DFT results

| formula | symmetry | system | theory | remark | result |
|---|---|---|---|---|---|
| Cu3Zn | P63/mmc | (0001) surface, 8.4 Å film | GGA-PBEsol | - | computed bandgap energy 0.00 eV |
| AgInP2Se6 | P-31c | sheet, 4 layers | r2SCAN+rVV10 | - | computed minimum direct band gap 1.229 eV |
| Pu2TaRh9 | P-3m1, no. 164 | - | GGA-PBEsol | doubtful: a missing or small moment may come from starting with too little spin, or none | density of electronic states g(E) within roughly 0.4 eV on either side of the Fermi level 2.622 states/eV per atom; excess enthalpy over a mechanical mixture of Pm-3m PuRh3 and Pm-3m TaRh3 14.54 meV/atom |
| Co5CuAl6 | Cmmm, no. 65 | - | DFT-LDA | - | net magnetic moment μ 0.00 μB/atom |
| Y6BiO12 | R-3, no. 148 | N(O) defect (4-fold site), doped with 4.17% nitrogen | r2SCAN+D3(BJ)+SOC | - | density of electronic states g(E) within roughly 0.4 eV on either side of the Fermi level 0.077 states/eV per atom |
| TiVO3 | P1, no. 1 | Pt(Ti) defect (site 3 of 4), 1 of 8 replaced | r²SCAN | not the ground state | density of electronic states g(E) within roughly 0.4 eV on either side of the Fermi level 0.298 states/eV per atom; spin polarization near E_F 54.52 %; max. atomic spin moment m_s 1.956 μ_B |
| (010) MgHgS2 surface | Pna21, no. 33 | thickness t = 4.1 Å | AM05 | - | computed bandgap energy 2.72 eV |
| Zn8S5Se3 | Pmm2 | Al substituting for Zn (site 4 of 5), 1 in 16 | r²SCAN | - | cell length a 3.932 Å; lattice constant b 15.57 Å; c-axis length 5.473 Å; mean distance between the dopant and its 4 nearest neighbours 2.304 Å; lattice volume change on a per-atom basis 1.134 % |